First-principles data

| compound | system | method | remark | energy relative to 4 perovskite CaZrO3 + 1 rock-salt CaO [meV per formula unit] |
|---|---|---|---|---|
| RP-type layered perovskite Ca₅Zr₄O₁₃ | zero applied stress | r2SCAN+rVV10 | not checked against measurements | 290.4 |